Simulation summary

With r2SCAN+rVV10, we obtain for a surface O atom (bonded to 2 Al, and to Hf of the adsorbate; level with the adsorbate-free surface's top heavy atom; one of 3 alike) beside the adsorbed product of the step O-H* + (O)2HfCl2* → (O)3HfCl* + HCl (earlier: HfCl4 binds at O-H and loses Cl as HCl, then the grafted group loses Cl as HCl to another O-H) on surface-hydroxylated (0001) α-Al2O3 (areal density of bridging OH = 15.3 nm⁻²) (surface coverage 0.73 nm⁻²) (remark: the product may have lower forms) a shortest bond length O-Al of 1.82 Å, a longest bond length O-Al of 1.92 Å and a bond length O-Hf (to the adsorbate) of 1.91 Å.